Computed values

With DFT-HSE06, we obtain for a (010)-oriented surface of Sc$_{6}$Zn$_{5}$Sn [No. 65] (film 21.3 angstroms in thickness) (remark: doubtful: it includes the strain energy of another functional's geometry) a surface energy of 1.52 J/m^2.
With DFT-PBEsol, we obtain for a (112̄0)-oriented surface of Ba₂AuN [R3̄m] (d_slab = 6.0 Å) a surface energy of 0.57 J/m^2.